DFT results

compound & system & method & remark & result \\
\hline
AlN(10-10), with one NH2 on each top Al and one H on each top N & band of the bend of NH bonded to three Al (the 2nd highest in wavenumber of 3 such; one mode per cell) at the reacting site after the step N-H* + HfCl4 → N-HfCl3* + HCl, 0.9 nm² cell & rev-vdW-DF2 & not checked against measurements; the product may have lower forms & IIR per cell (E ⊥ surface) 6.3 km/mol \\
Si(001)-2x1 with a chemisorbed H layer & band of the bend of SiH bonded to two Si (the higher in wavenumber of 2 such; one mode per cell) at the reacting site after the step H* + H* → H2(g) (with both atoms from the first of two neighbouring top atoms that aren't dimerised (SiH-H and SiH-H); each site atom also has an outer H), 2.4 nm² cell & GGA-PBEsol & not checked against measurements; the product may have lower forms; rough, from few k-points & integrated IR absorption intensity per cell, summed over both in-plane polarisations 740 km/mol \\
β-Si3N4(0001) functionalized with NH2 at 6.0/nm² and NH at 6.0/nm² & band of the symmetric N-H stretch of weakly hydrogen-bonded NH2 bonded to Si (the higher in wavenumber of 2 such; 3 modes per cell) at the reacting site after the step N-H* + MoCl5 → N-MoCl4* + HCl, 1.5 nm² cell & r2SCAN+rVV10 & not checked against measurements; the product may have lower forms & IIR per cell (E ⊥ surface) 29 km/mol \\
α-cristobalite SiO2(101) slab bearing 4.9 OCH3 per square nanometer of surface & band of the symmetric C-H stretch of CH3 bonded to O (8 modes per cell), 1.6 nm² cell & GGA-PBEsol & not checked against measurements; rough, from few k-points & integrated IR absorption intensity per cell, summed over both in-plane polarisations 210 km/mol \\
bare Ru(0001) & band of the Ru-O stretch of O bonded to Mo and Ru (the lower in wavenumber of 2 such; one mode per cell) at the reacting site after the step MoO2Cl2 → MoO2Cl* + Cl*, 1.0 nm² cell & r2SCAN+rVV10 & not checked against measurements; the product may have lower forms & IIR per cell (E ⊥ surface) 0.5 km/mol \\
clean Si0.5Ge0.5(001)-2×1 & band of the Si-H stretch of SiH bonded to Ge and two Si (one mode per cell) at the reacting site after the step AsH3(g) → AsH2* + H* (at the two atoms of one dimer (bare Si and bare Si)), 2.5 nm² cell & GGA-PBEsol & not checked against measurements; the product may have lower forms & IIR per cell (E ⊥ surface) 12 km/mol \\
4H-SiC(0001) surface with each topmost Si atom terminated by one H & band of the bend of SiH bonded to three C (8 modes per cell) at the reacting site after the step Si-H* + MoO2Cl2 → Si-MoO2Cl* + HCl, 1.0 nm² cell & r2SCAN+rVV10 & not checked against measurements; the product may have lower forms; less sure, as it couples to atoms that were held & IIR per cell (E ⊥ surface) 0.6 km/mol \\
hydroxylated monoclinic ZrO2(-111) slab carrying 4.5 bridging OH groups per square nanometer & band of the O-H stretch of OH bonded to two Zr (the higher in wavenumber of 2 such; one mode per cell) at the reacting site after the step O-H* + HfCl4 → O-HfCl3* + HCl, 1.3 nm² cell & GGA-PBEsol & not checked against measurements; the product may have lower forms & IIR per cell (E ⊥ surface) 11 km/mol \\
hydroxylated m-HfO2(-111) with 2.3 terminal and 2.3 bridging OH groups per nm² & band of the antisymmetric C-H stretch of CH3 bonded to Si (6 modes per cell) at the reacting site after the step O-H* + SiMe3(NMe2) → O-SiMe3* + HNMe2, 1.3 nm² cell & GGA-PBEsol & not checked against measurements; the product may have lower forms & IIR per cell (E ⊥ surface) 7.8 km/mol \\
H-terminated diamond(111) (one H per surface C atom) & band of the C-H stretch of CH bonded to three C (5 modes per cell) at the reacting site before the step C-H* + MoO2Cl2 → C-MoO2Cl* + HCl, 0.9 nm² cell & GGA-PBEsol & not checked against measurements & IIR per cell (E ⊥ surface) 64 km/mol \\
amorphous Al2O3 surface carrying 7.2 × 10¹⁴ OH/cm² & band of the rock of CH3 bonded to Si (the higher in wavenumber of 2 such; 3 modes per cell) at the reacting site after the step O-H* + SiMe3(NMe2) → O-SiMe3* + HNMe2, 1.1 nm² cell & GGA-PBEsol & not checked against measurements; one small patch, and a learned potential made the glass; the product may have lower forms; rough, from few k-points & integrated IR absorption intensity per cell, summed over both in-plane polarisations 240 km/mol \\